Calculations on the reaction C2H2(g) → C2H2* (addition to dangling bonds; one C atom bonds to each site) at the two atoms of one dimer (bare Si and bare Si) on otherwise Cl-covered Si(001)-2×1 (2.36 nm² cell) with HSE06-D3(BJ)//r²SCAN+rVV10 (remark: r2SCAN+rVV10 missed its lab check on barriers) yield an activation barrier (from the adsorbed state) of 0.01 eV, a transition-state energy (relative to the separated reactants) of -0.83 eV and a reverse barrier of 2.54 eV. With HSE06-D3(BJ)//r²SCAN+rVV10, we obtain for the etch step (*Ge)3GeBr + HCl(g) → (*Ge)2GeBrCl + *GeH (HCl breaking the Ge-Ge back bond) on Ge(111), with one H on each top Ge atom (1.25 nm² cell) (remark: r2SCAN+rVV10 missed its lab check on barriers) an activation barrier (from the adsorbed state) of 2.20 eV, a transition-state energy (relative to the separated reactants) of 1.94 eV and a reverse barrier of 1.33 eV. With rev-vdW-DF2//r²SCAN+rVV10, we obtain for the reaction SnH2* → SnH* + H* (decomposition of an adsorbed fragment; the group's H moves to a surface Ge atom that is two bonds from its site) bridging the two atoms of one dimer (Ge and Ge) on otherwise clean Si(001)-2×1 with a top layer of Ge (2.36 nm² cell) (remark: r2SCAN+rVV10 missed its lab check on barriers) an activation barrier of 0.38 eV and a reverse barrier of 0.95 eV. Calculations on the reaction O-AlMeCl* + H2O → O-AlCl(OH)* + CH4 (co-reactant's ligand exchange; following O-H* + AlMe2Cl → O-AlMeCl* + CH4; the grafted Al is bonded to two O and one OH of the surface) on hydroxylated monoclinic HfO2(001), with 7.6 bridging OH per nm² (1.06 nm² cell) with HSE06-D3(BJ)//r²SCAN+rVV10 (remark: r2SCAN+rVV10 missed its lab check on barriers; the barrier may be largely the molecule's release from another site) yield an activation barrier (from the adsorbed state) of 1.12 eV, a transition-state energy (relative to the separated reactants) of 0.10 eV and a reverse barrier (from the adsorbed products) of 1.85 eV.